First-principles data

compound & system & functional & remark & result \\
\hline
perovskite polymorph of SrSnO₃ & stress-free, space group Pnma & GGA-PBEsol & not checked against measurements & lowest non-acoustic phonon frequency at the gamma point (20-atom cell, LO-TO splitting omitted) 94 1/cm; highest long-wavelength optical phonon frequency (20-atom cell, no longitudinal-transverse splitting) 712 1/cm \\
RP-structured Ba₂HfO₄ & (001) film at -2% biaxial strain, space group I4/mmm & GGA-PBEsol & not checked against measurements & lowest non-acoustic phonon frequency at the gamma point (28-atom cell, LO-TO splitting omitted) 37 1/cm; highest long-wavelength optical phonon frequency (28-atom cell, no longitudinal-transverse splitting) 876 1/cm \\
perovskite SrTiO3 with 1 Al for Ti and 1 Nb for Ti in 8 formula units & lowest arrangement found, stress-free, space group Pm & GGA-PBEsol & not checked against measurements & lowest non-acoustic phonon frequency at the gamma point (40-atom cell, LO-TO splitting omitted) 53 1/cm; highest long-wavelength optical phonon frequency (40-atom cell, no longitudinal-transverse splitting) 836 1/cm \\
a (001) superlattice of rutile TiO2 and GeO2 & 3 and 1 cation planes in turn, stress-free, space group Amm2 & GGA-PBEsol & not checked against measurements & lowest non-acoustic phonon frequency at the gamma point (12-atom cell, LO-TO splitting omitted) 102 1/cm; highest long-wavelength optical phonon frequency (12-atom cell, no longitudinal-transverse splitting) 798 1/cm \\
TiO₂ (anatase, 8 f.u.) with Ti partially replaced by 2 Al and 1 Mo & lowest arrangement found, stress-free, space group Cm & GGA-PBEsol & not checked against measurements & lowest non-acoustic phonon frequency at the gamma point (24-atom cell, LO-TO splitting omitted) 74 1/cm; highest long-wavelength optical phonon frequency (24-atom cell, no longitudinal-transverse splitting) 848 1/cm \\
rutile-phase TiO₂ containing 1 Al and 1 Ta in place of Ti atoms per 8 formula units & lowest arrangement found, (110) film clamped to the lattice of IrO2, space group Cm & GGA-PBEsol & not checked against measurements; for one orientation of the dopants & lowest non-acoustic phonon frequency at the gamma point (24-atom cell, LO-TO splitting omitted) 21 1/cm; highest long-wavelength optical phonon frequency (24-atom cell, no longitudinal-transverse splitting) 855 1/cm \\
perovskite SrTiO₃:Zr (6 Zr_Ti per 8 f.u.) & one quasi-random cell, stress-free, space group P21 & GGA-PBEsol & not checked against measurements & lowest non-acoustic phonon frequency at the gamma point (40-atom cell, LO-TO splitting omitted) 67 1/cm; highest long-wavelength optical phonon frequency (40-atom cell, no longitudinal-transverse splitting) 791 1/cm \\
anatase TiO2 with 1 Al for Ti and 1 Ta for Ti in 16 formula units & lowest arrangement found, stress-free, space group Pmm2 & GGA-PBEsol & not checked against measurements & lowest non-acoustic phonon frequency at the gamma point (48-atom cell, LO-TO splitting omitted) 68 1/cm; highest long-wavelength optical phonon frequency (48-atom cell, no longitudinal-transverse splitting) 860 1/cm \\
Zr-substituted rutile TiO₂ (3 Zr_Ti per 8-f.u. cell) & one quasi-random cell, stress-free, space group Cm & GGA-PBEsol & not checked against measurements & lowest non-acoustic phonon frequency at the gamma point (24-atom cell, LO-TO splitting omitted) 55 1/cm; highest long-wavelength optical phonon frequency (24-atom cell, no longitudinal-transverse splitting) 799 1/cm \\
rutile-type TiO₂ with 1 Sb on the Ti sublattice and 1 N on the O sublattice per 8-formula-unit cell & lowest arrangement found, stress-free, space group Imm2 & GGA-PBEsol & not checked against measurements & lowest non-acoustic phonon frequency at the gamma point (24-atom cell, LO-TO splitting omitted) 52 1/cm; highest long-wavelength optical phonon frequency (24-atom cell, no longitudinal-transverse splitting) 833 1/cm \\
rutile-structured TiO₂ with 2 aluminum substituted for titanium and 1 missing oxygen atom per 8 formula units & lowest arrangement found, (101) film at +2% biaxial strain, space group P1 & GGA-PBEsol & not checked against measurements & lowest non-acoustic phonon frequency at the gamma point (23-atom cell, LO-TO splitting omitted) 85 1/cm; highest long-wavelength optical phonon frequency (23-atom cell, no longitudinal-transverse splitting) 838 1/cm \\
perovskite SrTiO₃ supercell of 4 formula units with 2 Sr replaced by La and another 1 Sr removed & lowest arrangement found, stress-free, space group Amm2 & GGA-PBEsol & not checked against measurements & lowest non-acoustic phonon frequency at the gamma point (19-atom cell, LO-TO splitting omitted) 35 1/cm; highest long-wavelength optical phonon frequency (19-atom cell, no longitudinal-transverse splitting) 825 1/cm \\
a (111) superlattice of rock-salt SrO and BaO & 1 and 1 cation planes in turn, stress-free, space group R-3m & GGA-PBEsol & not checked against measurements & lowest non-acoustic phonon frequency at the gamma point (16-atom cell, LO-TO splitting omitted) 69 1/cm; highest long-wavelength optical phonon frequency (16-atom cell, no longitudinal-transverse splitting) 402 1/cm \\
anatase TiO2 with 1 Mg for Ti and 1 interstitial Mg in 8 formula units & lowest arrangement found, stress-free, space group P1 & GGA-PBEsol & not checked against measurements & lowest non-acoustic phonon frequency at the gamma point (25-atom cell, LO-TO splitting omitted) 83 1/cm; highest long-wavelength optical phonon frequency (25-atom cell, no longitudinal-transverse splitting) 815 1/cm \\
perovskite BaTiO3 with 2 La for Ba and 1 Ba vacancy in 8 formula units & lowest arrangement found, stress-free, space group Cm & GGA-PBEsol & not checked against measurements & lowest non-acoustic phonon frequency at the gamma point (39-atom cell, LO-TO splitting omitted) 67 1/cm; highest long-wavelength optical phonon frequency (39-atom cell, no longitudinal-transverse splitting) 795 1/cm \\
rutile-structured TiO₂ & (101) film clamped to the lattice of RhO2, space group P21/c & GGA-PBEsol & not checked against measurements & lowest non-acoustic phonon frequency at the gamma point (24-atom cell, LO-TO splitting omitted) 41 1/cm; highest long-wavelength optical phonon frequency (24-atom cell, no longitudinal-transverse splitting) 817 1/cm \\